* C6H8N4S in P21/c, (10-1) surface: r2SCAN+rVV10 surface energy 0.18 J/m2
* Ca₄Ni₃(CN)₂C in C2/m, no. 12, chlorine interstitial defect: r²SCAN volume that one added Cl atom takes up 48.1 Å³, change of the cell's net moment with one Cl atom added 1.17 μB
* Bi₂MoO₆ in Aea2, no. 41, (131) surface: r²SCAN surface energy 0.56 J/m2
* Y₇ScO₁₂ in C2/c, no. 15: G₀W₀@r2SCAN theoretical band gap by G0W0 6.11 eV
* Sc₄TiCo₅ in P4/mmm, no. 123: r²SCAN volume 15.0 Å³/atom
* MgCd₃S₄ in P4̄3m, no. 215, neutral sulfur vacancy: r²SCAN change of the net moment by a vacancy 0.00 μB
* Ag₂CdGeTe₄ in I4̄, no. 82, (101) surface: r²SCAN surface energy 0.26 J/m2
* ZrFe₃Ge₂ in Pnma, no. 62: r²SCAN bulk modulus 138 GPa
* Bi₃SbO₇ in P1̄, no. 2: an optimally tuned hybrid (PBE-based, with a spin-orbit correction) theoretical excess of the least direct gap over the band gap, by the optimally tuned hybrid 0.09 eV
* Hf3GeO8 in I-42m: HSE electronic permittivity 4.27, lowest optical vibration at Γ 85 cm⁻¹, highest vibration at Γ, with the longitudinal shift 804 cm⁻¹
* In₃AsTe₃ in Cm, no. 8: r2SCAN+rVV10 density 5.66 g/cm³, energy above competing phases 8 meV/atom, cohesive energy 3.02 eV/atom
* Y₄BiTe₃ in R3̄m, no. 166: r2SCAN+rVV10 density 6.67 g/cm³, energy above competing phases 24 meV/atom, cohesive energy 4.88 eV/atom, states at Fermi level 0.50 per eV per atom
* Ti₂Ga₂Al in P4/m, no. 83: r2SCAN+rVV10 shear modulus 85 GPa, Young's modulus 207 GPa
* NbNiB₂ in Pnma, no. 62, (201) surface, NSP calculation: r²SCAN work function 4.73 eV
* Th(TeO₃)₂ in P2₁/c, no. 14: r²SCAN volume 16.3 Å³/atom
* Cs₃GeSe₃ in C2/c, no. 15: r2SCAN+rVV10 shear modulus 10 GPa, Young's modulus 26 GPa
* PtAs₂ in Pa3̄, no. 205: HSE theoretical least direct gap 1.44 eV, theoretical band gap with spin-orbit coupling 0.64 eV; vs expt.: band gap 0.8 eV (thermal gap)
* CdMnTeO6 in P312, (0001) surface: r²SCAN adsorption energy of whole H2 in r2SCAN -0.17 eV
* Li₃TiV₂O₆ in C2/m, no. 12: r²SCAN net moment 0.00 μB/atom
* ScPtSi2 in Pnma, (113) surface: r²SCAN surface energy 1.46 J/m2
* CaLaCuSi₃ in Fmmm, no. 69: r²SCAN density 4.34 g/cm³, energy above competing phases 1 meV/atom, cohesive energy 4.67 eV/atom, states at Fermi level 0.40 per eV per atom
* Sr₂GaSnN in P2₁/m, no. 11: r2SCAN+rVV10 volume 24.6 Å³/atom
* CaAl₂O₄ in P2₁/m, no. 11: r2SCAN+rVV10 energy of formation -3.40 eV/atom; vs expt.: CaAl2O4 (P21/c): formation enthalpy -556.18 kcal/mol (298 K)
* Ba₂In₂Bi₃ in C2/m, no. 12: r2SCAN+rVV10 volume 37.4 Å³/atom